{"formula": "Ni7Mn", "sg": "Fm-3m, cubic", "xc": "r2SCAN meta-GGA", "unit cell dimension a [Å]": 7.025, "ρ [g/cm3]": 8.924, "mean NN distance [Å]": 2.484, "minimum first-shell coordination distance d_min of Mn [Å]": 2.484, "maximum first-shell bond length around manganese [Å]": 2.484}
{"formula": "NbGaBa2O6", "sg": "Fm-3m, cubic", "case": "(111) plane strained biaxially by +3%", "xc": "r2SCAN meta-GGA", "unit cell dimension a [Å]": 8.187, "ρ [g/cm3]": 6.465, "mean NN distance [Å]": 2.193, "minimum first-shell coordination distance d_min of Nb [Å]": 2.023, "maximum first-shell bond length around niobium [Å]": 2.023, "out-of-plane strain ε_⊥ for the (111) orientation [%]": -1.506}
{"formula": "AlTa4Si", "sg": "I422, tetragonal", "xc": "r2SCAN meta-GGA", "unit cell dimension a [Å]": 6.252, "unit-cell parameter c [Å]": 5.069, "ρ [g/cm3]": 13.05, "mean NN distance [Å]": 2.624}
{"formula": "BiZnI", "sg": "Cmcm, orthorhombic", "xc": "r2SCAN+D3(BJ)", "unit cell dimension a [Å]": 4.782, "cell parameter along the b axis [Å]": 20.91, "unit-cell parameter c [Å]": 4.294, "ρ [g/cm3]": 6.208, "mean NN distance [Å]": 2.683, "minimum first-shell coordination distance d_min of Zn [Å]": 2.677}
{"formula": "cristobalite-type GeO2", "sg": "P41212, tetragonal", "case": "(110) plane strained biaxially by +3%", "xc": "r2SCAN meta-GGA", "unit cell dimension a [Å]": 5.020, "unit-cell parameter c [Å]": 7.327, "ρ [g/cm3]": 3.768, "mean NN distance [Å]": 1.745, "minimum first-shell coordination distance d_min of Ge [Å]": 1.745, "maximum first-shell bond length around germanium [Å]": 1.747, "expt.": "unstrained GeO2 (tetragonal, P42/mnm): density = 6.239 g/cm³ (298 K); unstrained GeO2 (α-cristobalite type, P41212): a = 4.99, c = 7.06 Å"}
{"formula": "HfH2S2", "sg": "C2/m, monoclinic", "xc": "r2SCAN+D3(BJ)", "unit cell dimension a [Å]": 6.290, "cell parameter along the b axis [Å]": 3.635, "ρ [g/cm3]": 4.235, "mean NN distance [Å]": 1.822, "mean S–neighbor distance (4 nearest neighbors) [Å]": 2.676}
{"formula": "Ba2N2F", "sg": "C2/c", "case": "-1% biaxial strain in the (001) plane", "xc": "r2SCAN meta-GGA", "unit cell dimension a [Å]": 13.77, "cell parameter along the b axis [Å]": 4.139, "unit-cell parameter c [Å]": 7.079, "ρ [g/cm3]": 5.462, "mean NN distance [Å]": 2.078, "minimum first-shell coordination distance d_min of N [Å]": 1.282}
{"formula": "Cd7S4TeSe2", "sg": "Cm, monoclinic", "xc": "HSE06 hybrid DFT", "unit cell dimension a [Å]": 30.59, "cell parameter along the b axis [Å]": 4.281, "unit-cell parameter c [Å]": 6.045, "ρ [g/cm3]": 5.139, "mean NN distance [Å]": 2.586, "lattice parameter β (conventional cell) [deg]": 101.4}
{"formula": "PdNiO2", "sg": "R-3m", "case": "-1% biaxial strain in the (0001) plane", "xc": "r2SCAN meta-GGA", "unit cell dimension a [Å]": 2.830, "unit-cell parameter c [Å]": 18.01, "ρ [g/cm3]": 7.863, "mean NN distance [Å]": 1.936, "minimum first-shell coordination distance d_min of Ni [Å]": 1.913, "maximum first-shell bond length around nickel [Å]": 1.913}
{"formula": "Cu2GeSSe2", "sg": "Cmc21, orthorhombic", "xc": "r2SCAN meta-GGA", "unit cell dimension a [Å]": 11.58, "cell parameter along the b axis [Å]": 6.660, "unit-cell parameter c [Å]": 6.349, "ρ [g/cm3]": 5.287, "mean NN distance [Å]": 2.300}
{"formula": "HgZn3SeTe3", "sg": "Pmm2", "xc": "HSE06 hybrid DFT", "unit cell dimension a [Å]": 4.337, "cell parameter along the b axis [Å]": 8.716, "unit-cell parameter c [Å]": 6.110, "ρ [g/cm3]": 6.173, "mean NN distance [Å]": 2.607, "mean Te–neighbor distance (4 nearest neighbors) [Å]": 2.707}
{"formula": "CdMg3Te4", "sg": "P-43m, cubic", "xc": "r2SCAN meta-GGA", "unit cell dimension a [Å]": 6.484, "ρ [g/cm3]": 4.238, "mean NN distance [Å]": 2.802, "minimum first-shell coordination distance d_min of Te [Å]": 2.796, "maximum first-shell bond length around tellurium [Å]": 2.844}